Simulation summary

r2SCAN+rVV10 predicts that InGaSb₂N₄ [P3m1, No. 156] (at the lattice parameters of InGaAl₂N₄) has a density of states N(E) averaged over approximately EF ± 0.2 eV of 0.171 states/eV per atom. PBE gives rock salt lanthanum antimonide (+2% biaxial strain in (001), no Poisson relaxation) a strain-induced change in total energy of 11.29 meV/atom and a direction-averaged in-plane stress σip (positive for tension) of 2.475 GPa. PBE gives Zn₄HfSiO₈ [I4̄, No. 82] a V/N of 12.9 Å3/atom. MACE-MPA-0 (machine-learned potential) gives Ca₂BiTaO₆ [I4/m, No. 87] a V/N of 14.6 Å3/atom. PBEsol gives PbGe₃SSe₃ [Pm, No. 6] an electron effective mass m* of 0.31 m0. r2SCAN+rVV10 predicts that HfSeS [P3̄m1, No. 164] (+3% biaxial strain in (0001), no Poisson relaxation) has an orientationally averaged effective hole mass (harmonic average) of 0.308 m0, a strain-induced change in total energy of 20.83 meV/atom and a direction-averaged in-plane stress σip (positive for tension) of 4.403 GPa. PBE predicts that Sn₃Pb₃Si₂ [P3m1, No. 156] (under uniaxial strain of +2% in the [11̄00] direction) has a strain-induced change in total energy of 2.116 meV/atom and a uniaxial stress (+ tensile, − compressive) of 0.946 GPa. HSE06 gives B2 cesium bromide a theoretical VBM–CBM gap of 5.42 eV. Measurements on CsBr (Pm-3m) find a band gap of 7.3 eV (CsCl type, mostly low-temperature values).